* Pt₂CuZn (space group R3̄m, no. 166), V(Pt)[0] defect, periodic cell with 36 atoms: DFT (PBEsol) (remark: doubtful: it relaxed to a cell whose proportions differ from the given one's by over 8%) density of states within about 0.4 eV of the Fermi level 0.480 states/eV per atom
* Ta₂PdC (space group R3̄m, no. 166), V(C)[0] defect, periodic cell with 28 atoms: HISS density of states within about 0.4 eV of the Fermi level 0.421 states/eV per atom
* AlB₂P₃ (space group P3m1, no. 156), V(Al)[0] defect (site 2 of 2), periodic cell with 36 atoms: DFT (PBEsol) density of states within about 0.4 eV of the Fermi level 0.138 states/eV per atom
* MgLaZnIn₂ (space group I4̄m2, no. 119): DFT-LDA density of states within about 0.4 eV of the Fermi level 0.348 states/eV per atom